Computed values

At the DFT (PBEsol) level, Ba substituting for La (13-fold site) in Mg3La4Y [P4/mmm] (1 in 16) shows a density of states N(E) averaged over approximately E_F ± 0.4 eV of 1.189 states/eV per atom.

At the BEEF-vdW level, the point defect V_W⁰ in Nb₆WRh [I4/mmm, no. 139] (32-atom simulation cell) shows a density of states N(E) averaged over approximately E_F ± 0.4 eV of 0.914 states/eV per atom.

According to r2SCAN meta-GGA, TiAlIr2Co8 [P-4m2] (remark: doubtful) has a density of states N(E) averaged over approximately E_F ± 0.4 eV of 0.929 states/eV per atom, a spin polarisation in the vicinity of the Fermi level of -53.65 %, a maximum local spin moment of 1.847 μ_B and a mixing energy relative to TiIrCo₄ and AlIrCo₄ in the F4̄3m structure of -0.769 meV atom⁻¹.

According to HSE06 hybrid DFT, Sr2Cu4GeP3 [P-4m2] has a density of states N(E) averaged over approximately E_F ± 0.4 eV of 0.236 states/eV per atom.

According to HSE06 hybrid DFT, B2 TiRu [Pm-3m] has a density of states N(E) averaged over approximately E_F ± 0.4 eV of 0.172 states/eV per atom.

According to r2SCAN+SOC, Ba₃AuAg₃ [C2/m, no. 12] has a density of states N(E) averaged over approximately E_F ± 0.4 eV of 0.599 states/eV per atom.

According to DFT (PBEsol), Pd₃Au₂In₃ [P6₃/mcm, no. 193] has a density of states N(E) averaged over approximately E_F ± 0.4 eV of 0.441 states/eV per atom.

According to HSE06 hybrid DFT, the point defect Cd_Zn in Sc₂RuZn₄ [P4/nmm, no. 129] (on 1 of 16 sublattice sites) has a density of states N(E) averaged over approximately E_F ± 0.4 eV of 0.162 states/eV per atom.

At the WC level, full-Heusler HfNi₂Sn [Fm3̄m, no. 225] shows a density of states N(E) averaged over approximately E_F ± 0.4 eV of 0.528 states/eV per atom.

According to r2SCAN+rVV10, Pd substituting for In in antiperovskite Sc3InN [Pm-3m] (14.3% Pd) has a density of states N(E) averaged over approximately E_F ± 0.4 eV of 0.415 states/eV per atom.

At the DFT (PBEsol) level, the point defect V_Al⁰ in ZrIrPdAl [F4̄3m, no. 216] (32-atom simulation cell) shows a density of states N(E) averaged over approximately E_F ± 0.4 eV of 0.541 states/eV per atom.

At the DFT (PBEsol) level, the point defect Au_Pt (next to 8 Pt and 4 Sc) in ScPt₅Pd₂ [C2/m, no. 12] (on 1 of 20 sublattice sites) shows a density of states N(E) averaged over approximately E_F ± 0.4 eV of 0.919 states/eV per atom.

At the DFT (PBEsol) level, the point defect Hf_Ta (site 1 of 3) in Ta₃Nb₅C₄ [P3m1, no. 156] (on 1 of 12 sublattice sites) shows a density of states N(E) averaged over approximately E_F ± 0.4 eV of 0.449 states/eV per atom.

According to DFT-LDA, the point defect Sn_In in B1 indium(III) arsenide (on 1 of 16 sublattice sites) has a density of states N(E) averaged over approximately E_F ± 0.4 eV of 0.531 states/eV per atom.

At the HSE06 hybrid DFT level, LaSmRh4Si4 [Cmmm] shows a density of states N(E) averaged over approximately E_F ± 0.4 eV of 0.384 states/eV per atom and a spin polarisation in the vicinity of the Fermi level of 17.51 %.

At the N12 level, the point defect Fe_Rh in HfRhCoIn [I4̄m2, no. 119] (on 1 of 8 sublattice sites) (remark: doubtful) shows a density of states N(E) averaged over approximately E_F ± 0.4 eV of 0.587 states/eV per atom, a spin polarisation in the vicinity of the Fermi level of 3.35 %, a total magnetization of the cell of 0.480 μ_B and a maximum local spin moment of 0.893 μ_B.

According to vdW-DF, a neutral Cu vacancy (next to 10 Cu and 2 Zn) in Cu7Zn [Fm-3m] (32-atom cell) has a density of states N(E) averaged over approximately E_F ± 0.4 eV of 0.286 states/eV per atom.

At the optB86b-vdW+SOC level, Ba substituting for La in LaNiO2 [P4/mmm] (1 in 8) shows a density of states N(E) averaged over approximately E_F ± 0.4 eV of 0.291 states/eV per atom and a maximum on-site orbital magnetic moment (absolute value) of 0.036 μ_B.

According to revTPSS, La₂YSbP [Pmc2₁, no. 26] has a density of states N(E) averaged over approximately E_F ± 0.4 eV of 0.817 states/eV per atom.

According to N12, the point defect Ru_Ta in ditantalum silicide [I4/mcm, no. 140] (on 1 of 16 sublattice sites) has a density of states N(E) averaged over approximately E_F ± 0.4 eV of 0.606 states/eV per atom.

According to SCAN, La₅Bi₄Sb [Immm, no. 71] has a density of states N(E) averaged over approximately E_F ± 0.4 eV of 0.165 states/eV per atom.

According to DFT (PBEsol), the point defect Ni_Pd (site 2 of 3) in Ba₂Pd₄SnSb₃ [C222, no. 21] (on 1 of 12 sublattice sites) has a density of states N(E) averaged over approximately E_F ± 0.4 eV of 0.528 states/eV per atom.

At the HSE06 hybrid DFT level, Au₂CuSn₃ [C2/m, no. 12] shows a density of states N(E) averaged over approximately E_F ± 0.4 eV of 0.316 states/eV per atom.

At the DFT (PBEsol) level, the point defect Zn_Al (next to 1 Al, 10 Fe and 3 Ga) in Fe₇GaAl₄ [P3̄m1, no. 164] (on 1 of 12 sublattice sites) shows a density of states N(E) averaged over approximately E_F ± 0.4 eV of 0.796 states/eV per atom, a spin polarisation in the vicinity of the Fermi level of -28.74 %, a total magnetization of the cell of 38.28 μ_B and a maximum local spin moment of 2.191 μ_B.